RPBE//rev-vdW-DF2 run on Al(iPr-amd)(CH3) adsorbed on Al/Ni-terminated NiAl(110), iPr-amd: N,N'-diisopropylacetamidinate (remark: the same calculation in rev-vdW-DF2 missed its lab check) finished: E_f (vs. Al(s), CH4(g), NH3(g), H2(g)) = 8.15 eV
B2GP-PLYP-D3(BJ)//ωB97X-D3(BJ) run on Cl atom loss from gaseous Al(CF3)Cl to form Al(CF3) (remark: not checked against measurements) finished: dissociation energy at 0 K = 3.40 eV
r2SCAN run on a-In–Ga–Zn–O with cation ratio In:Ga:Zn = 2:3:1, O atom (bonded to 2 Ga and 1 Zn; to 1 In and 2 Ga without the defect; 3.13 Å from the defect) at an O vacancy holding one H (charge -1; as H on metal; the missing O was bonded to 2 In and 1 Ga; nearest metals Ga at 1.8 Å, In at 2.2 Å, In at 2.2 Å, Ga at 3.4 Å and In at 3.5 Å) (remark: such values missed their lab check; a learned potential made the glass; it may ionize in a larger cell; metals trap two of the electrons, and in HSE06 such forms are almost never as stable as charge +1; includes a lasting rearrangement of the glass) finished: oxygen-17 quadrupolar coupling C_Q = 5.55 MHz, asymmetry ηQ of the quadrupole coupling tensor = 0.38
HSE06 run on beta-Si3N4 (P63/m), Si-on-N antisite defect, on the N site with 3 Si neighbours at a mean 1.73 Å, net spin 1 μB at charge +2 and 0 μB at charge +1 (remark: such energies were too low in their lab check) finished: vertical transition energy for radiative electron capture, initial charge state +2 = 4.67 eV, vertical optical ionization energy, hole to the valence band, initial charge state +2 = 1.10 eV
B2GP-PLYP-D3(BJ)//ωB97X-D3(BJ) run on the gas-phase dissociation Sb(CF3)Cl2 → Sb(CF3)Cl + Cl (remark: not checked against measurements) finished: dissociation energy at 0 K = 3.30 eV
TASK run on Si dangling bond (backed by one Ge, one O and one Si) with Sb in place of the Si near the interface of HfO2/SiO2 on Si0.75Ge0.25(001) strained to Si, 0.6 Å into the Si0.75Ge0.25 from interface 1, the upper (001) face of Si0.75Ge0.25 against SiO2 (remark: one site in one model; shallow levels aren't counted) finished: thermodynamically stable charge state for all Fermi levels in the Si0.75Ge0.25 gap = 0.00 e
PBE0-D3(BJ) run on gas-phase reaction SeH(SiMe3) → Se + SiHMe3 (remark: not checked against measurements) finished: ΔrH(298 K) = 274.9 kJ mol⁻¹, reaction entropy change at 298 K, 1 bar = 110 J/(mol K)
harmonic transition-state theory on r2SCAN+rVV10//rev-vdW-DF2 run on reaction TiCl4* + AlCl3* → AlCl4* + TiCl3* on the Al-terminated Al3Ti(110) surface (remark: the same calculation in rev-vdW-DF2 missed its lab check on barriers; may include the slab's own magnetism; the program warned about an electronic state; close to its periodic image, so may depend on the cell's size; only an estimate, as no saddle converged) finished: base-10 logarithm of the per-site reverse rate constant in s⁻¹ at 300 °C and unit coverages = 8.0
r2SCAN-D4//PBE0-D3(BJ) run on gas-phase reaction Si(NMe2)3(NiPr2) → SiH(NMe2)3 + iPrN=CMe2 (remark: not checked against measurements) finished: ΔrH(298 K) = 114.2 kJ mol⁻¹
r2SCAN run on Al-substituted β-Ga2O3 (C2/m, Al on Ga sites, Al/(Al+Ga) = 4.17 at.%, 1.6×10²¹ cm⁻³), periodic array of neutral dopants, site beside 6 O, at the undoped r2SCAN lattice, site symmetry m, no spin-orbit coupling (remark: not checked against measurements; another form is close in energy, and other methods may prefer it) finished: free carriers per dopant in the host bands = 0.00
a collision-limit estimate on ωB97M-V//PBE0-D3(BJ) run on the gas-phase reaction AlH3(SMe2) → AlH3 + Me2S (remark: not checked against measurements) finished: log10 of the upper-bound first-order rate constant (s⁻¹) in the high-pressure limit at 200 °C = 7.2, log10 of the upper-bound first-order rate constant (s⁻¹) in the high-pressure limit at 300 °C = 8.8, log10 of the upper-bound first-order rate constant (s⁻¹) in the high-pressure limit at 400 °C = 9.9
PBE0-D3(BJ)//ωB97X-D3(BJ) run on polar dissociation of gaseous SiCl3(OSiH3) under electron impact (negative ion: SiCl3⁻, positive ion: rearranged SiH3O⁺) (remark: not checked against measurements) finished: thermochemical threshold Eth(0 K) = 8.99 eV
rev-vdW-DF2 on r2SCAN+rVV10 geometries run on methyl-terminated OSG (SiCOH) with Me/Si ≈ 0.67 (Si27C18O45H54 cell), one Ar atom, at one cell's lowest site, centred 3.14 Å from the nearest atom of the undisturbed glass, closest contact Ar to H 3.19 Å (remark: not checked against measurements; the glass is a bond-switching model) finished: ΔE_sol (free gas → dissolved state, negative if exothermic) = -0.22 eV
optB88-vdW//rev-vdW-DF2 run on elementary step SiHF3* + * → SiF3* + H* on Mo3Si(110) with Si termination (remark: not checked against measurements) finished: ΔE_rxn (species adsorbed separately) = -0.02 eV
PBE0-D3(BJ)//ωB97X-D3(BJ) run on the gas-phase ion-pair formation e⁻ + MoCl5(OH) → MoCl5⁺ + OH⁻ + e⁻ (remark: not checked against measurements) finished: thermochemical threshold Eth(0 K) = 9.45 eV
CCSD(T)//ωB97X-D3(BJ) run on the gas-phase dissociative electron attachment e⁻ + GeOCl → GeCl + O⁻ (remark: not checked against measurements) finished: thermochemical threshold Eth(0 K) = 2.67 eV
B3LYP-D4/C-PCM run on the first intermediate in the aqueous cleavage of the Si-O bond of Si(OSiH3)F2-OSiH3 (a cluster model of SiO2) by NH2OH (by its O), 3 further explicit waters, etchant at 1 mol/L, associative path; at this point: adduct finished: Si–O(leaving group) distance = 1.653 Å
ωB97M-V/C-PCM//B3LYP-D4 run on borosilicate glass B-O scission by NH2O⁻ (aqueous, cluster model B(OH)2-OSi(OH)3), 3 further explicit waters, etchant at 1 mol/L, associative path (remark: this method missed its lab check) finished: Gibbs energy change ΔG for forming the prereaction complex from the separated reactants at 25 °C = -50.7 kJ mol⁻¹, Gibbs free energy of the first transition state (B-O bond formation) relative to the separated reactants at 25 °C = -3.9 kJ mol⁻¹, G(adduct intermediate) − G(separated reactants) at 25 °C = -51.5 kJ mol⁻¹, ΔG of TS2 vs. separated reactants (B–O cleavage, 25 °C) = -4.4 kJ mol⁻¹, ΔG(separated reactants → product complex) at 25 °C = -9.8 kJ mol⁻¹
RPBE run on interstitial B at the Σ5 (310)[001] symmetric tilt grain boundary in θ-CuAl2, one solute atom per 0.91 nm² (remark: not checked against measurements) finished: energy of the solute at its most stable segregation site minus that at an interstitial site in bulk CuAl2 = -0.26 eV
B2GP-PLYP-D3(BJ)//ωB97X-D3(BJ) run on the gas-phase dissociative ionization e⁻ + PMe2(OtBu) → PMe2 + OtBu⁺ (rearranged) + 2 e⁻ (remark: not checked against measurements) finished: thermochemical threshold Eth(0 K) = 9.48 eV
r2SCAN+rVV10 run on Te-doped anatase TiO2 (1 Te replacing Ti per 16 f.u.), stress-free, space group C2 (remark: not checked against measurements; functionals give different space groups) finished: calculated Eg = 0.8 eV
ωB97M-V/SMD//B3LYP-D4 with no outer waters and a literature proton hydration energy run on the aqueous equilibrium [Pt(H2O)4]²⁺ ⇌ [Pt(OH)(H2O)3]⁺ + H⁺ (remark: this method missed its lab check; the method's mean absolute error on like measurements is 4.1 log units) finished: acidity constant pK_a at 25 °C = -2.8, standard Gibbs free energy of reaction at 25 °C = -15.9 kJ mol⁻¹
PBEsol on rescaled r2SCAN geometries run on Ta2AlC (P63/mmc), H interstitial migration (remark: not checked against measurements) finished: Em (3D diffusion, without ZPE) = 2.56 eV, migration energy Em for three-dimensional diffusion including r2SCAN ZPE = 2.66 eV
scalar-relativistic PBE0 run on isolated neutral As–Os atom pair, lowest electronic state found, head-on collision, by centre-of-mass energy (remark: not checked against measurements) finished: classical turning point at 1000 eV = 0.673 Å, classical turning point at 3000 eV = 0.4984 Å